First-principles data

Formula, Case, Theory, Remark, Initial-state In 1s core-level binding energy shift relative to the In average in the defect-free film [eV], Defect-induced initial-state shift in the In 1s binding energy of the same atom [eV]
amorphous In-Ga-O with In:Ga = 3:1, "In atom (bonded to 5 O and 1 H; to 6 O without the defect; 1.92 Å from the defect) at an O vacancy holding two H (charge 0; as two H on metals; the missing O was bonded to 4 In; nearest metals In at 2.2 Å, In at 2.2 Å, In at 2.2 Å, In at 2.4 Å and In at 3.7 Å)", DFT (r2SCAN), not checked against measurements; a learned potential made the glass; with the core hole its sign may differ, 0.44, 0.05